DFT results

Compound, Symmetry, Case, Functional, Remark, Result
Ti2FeIr, Fm-3m, "(110) surface, 4.3 Å film", r2SCAN meta-GGA, doubtful, DOS within ~0.2 eV of EF 1.051 states/eV per atom; spin polarization around the Fermi energy -41.43 %; maximum site-projected spin moment 2.462 μB
TiPd (110) surface, P4/mmm, d_slab = 21.7 Å, rev-vdW-DF2, -, DOS within ~0.2 eV of EF 1.345 states/eV per atom
NbPt2 (110) surface, Immm, d_slab = 11.4 Å, r2SCAN meta-GGA, -, DOS within ~0.2 eV of EF 0.657 states/eV per atom
Ir2Si (111) surface, Fm-3m, d_slab = 12.9 Å, r²SCAN+SOC, -, DOS within ~0.2 eV of EF 0.800 states/eV per atom
Nb2V3Mo2, R-3m, "(0001) surface, 18.7 Å film", DFT (PBEsol), -, DOS within ~0.2 eV of EF 1.194 states/eV per atom
ScAuAg (100) surface, P4/nmm, d_slab = 5.3 Å, r2SCAN meta-GGA, -, DOS within ~0.2 eV of EF 0.743 states/eV per atom
Ta2WC3 (001) surface, I4/mmm, d_slab = 13.2 Å, r2SCAN meta-GGA, -, DOS within ~0.2 eV of EF 0.381 states/eV per atom
NbW2Mo, -, "film with its surfaces parallel to the (010) planes, slab thickness of about 9 Å, indexed in the ordered cell, Mo atoms nearest the surface replaced with V", r2SCAN meta-GGA, -, DOS within ~0.2 eV of EF 0.718 states/eV per atom